Crystal  Space group  System  Theory  Remark  Result  expt.
TiMoC  #156  (11-20) face, 7.5 Å thick  DFT-PBE  -  electronic DOS in a window of about ±0.2 eV centered on the Fermi energy 0.790 states/eV per atom  -
m-gallium telluride  -  neutral Ga on the Te site (GaTe) (site 2 of 3), cell size N_atoms = 36  optB88-vdW  -  calculated largest spacing between adjacent energy levels near the Fermi level 0.327 eV; calculated HOMO-LUMO gap 0.000 eV  undoped GaTe (layered, C2/m): band gap = 1.8 eV (0 K)
Hf3ZrS4Se4  P3m1  sheet, 2 layers  DFT-PBE  -  ionization potential (IP) 5.70 eV  -
LiNiP  #129  (100) face, 5.6 Å thick  DFT-PBE  -  work function Φ 4.25 eV  -
Ba2GeSe2Te2  #11  -  HSE06+D3(BJ)  -  calculated largest spacing between adjacent energy levels near the Fermi level 1.449 eV; calculated HOMO-LUMO gap 1.449 eV  -
Bi2TeSe  #156  I on the Se site (ISe) (site 1 of 3), on 1 of 9 sublattice sites  r2SCAN+D4  doubtful: it includes the strain energy of another functional's geometry  substitutional energy 0.42 eV  -
pyrite-type gold diantimonide  -  Zn on the Au site (ZnAu), Zn doping level: 25%  DFT-r2SCAN  -  cell parameter a 6.720 Å; average distance from the dopant site to its 6 nearest neighbors 2.788 Å; volume change per atom -0.620 %  -
rutile-type silica  -  (101) face, 4.5 Å thick  non-SCC DFTB (tight binding)  -  E_surf 0.60 J/m2  SiO2 (amorphous): mean surface energy = 0.26 J/m² (296 K, total surface energy, anhydrous, heat of solution)
WMoTe4  #31  2D slab, 1L  PBE+D3(BJ)  -  cleavage energy 0.57 J/m2  -
MoW2O9  #164  -  DFT-PBEsol  -  D_calc 6.150 g/cm^3; nearest-neighbor distance averaged over all atoms 1.896 Å; cell parameter a 5.368 Å; cell length c 6.574 Å; average distance between W and its 6 nearest neighbours 1.900 Å; average distance between Mo and its 6 nearest neighbours 1.894 Å  -
Bi2FeAlO6  R3  Pb substituting for Bi (site 2 of 2), 1 in 8  LDA+U  not the ground state  total magnetization of the cell 19.09 μ_B; max. atomic spin moment ms 4.098 μ_B  -
alpha-MgCl2  R-3m  neutral Mg vacancy, under +2% of biaxial strain in the (0001) plane, 36-atom cell  PBE+D3(BJ)  -  total magnetization of the cell 1.999 μ_B; max. atomic spin moment ms 0.229 μ_B  -
ScGe2SbTe5  #156  neutral vacant Te site (VTe) (next to 6 Ge), cell size N_atoms = 36  HSEsol  -  calculated largest spacing between adjacent energy levels near the Fermi level 0.505 eV; calculated HOMO-LUMO gap 0.505 eV  -
BaSrNb2O6  P4/mmm  neutral O vacancy (site 3 of 3), 30-atom cell, from the pure elements  DFT-r2SCAN  doubtful: it includes the strain energy of another functional's geometry  formation energy E_f 6.49 eV  -
Mn2SiGe  #4  (100) face, 9.3 Å thick  DFT-PBE  -  work function Φ 4.29 eV  -
rock-salt nickel hydride  -  (001) face, 5.6 Å thick  DFT-PBE  -  work function Φ 4.80 eV  -
TiMo  #65  (100) face, 6.3 Å thick  DFT-PBE  -  nearest-neighbor distance averaged over all atoms 2.588 Å; extent of the slab's atomic coordinates along the surface normal 4.670 Å; closest atom–atom distance 2.587 Å  -
In2SbGa6Al3P12  #5  -  rev-vdW-DF2  -  electronic DOS in a window of about ±0.4 eV centered on the Fermi energy 0.086 states/eV per atom  -
Au4AsP5  Cm  -  DFT-r2SCAN  -  cell volume per atom 19.6 Å³ per atom  -
In2CTe  R3m  -  DFT-PBEsol  -  electronic DOS in a window of about ±0.4 eV centered on the Fermi energy 0.043 states/eV per atom  -
WNbS2Se2  #156  Sb on the S site (SbS) (next to 3 W), on 1 of 8 sublattice sites  PBE+D3(BJ)  -  substitutional energy 2.37 eV  -
2H-tungsten disulfide  -  -  HSE06@PBE  -  calculated band gap Eg 1.47 eV  band gap = 1.4 eV (indirect, bulk)
FeBC  #186  (10-10) face, 4.7 Å thick  DFT-PBEsol  doubtful: it includes the strain energy of another functional's geometry  E_surf 2.42 J/m2  -
Ta3Mo2  #69  (010) face, 9.2 Å thick  DFT-PBEsol  -  nearest-neighbor distance averaged over all atoms 2.720 Å; extent of the slab's atomic coordinates along the surface normal 6.863 Å; closest atom–atom distance 2.685 Å  -